{"compound": "Zr2Cu4SiGe3", "space_group": "Amm2, No. 38", "method": "r2SCAN", "mean distance from Ge to its 5 nearest neighbours [Å]": 2.394}
{"compound": "CaZn2SiGe", "space_group": "Cmcm, No. 63", "method": "r2SCAN", "mean distance from Ge to its 5 nearest neighbours [Å]": 2.533}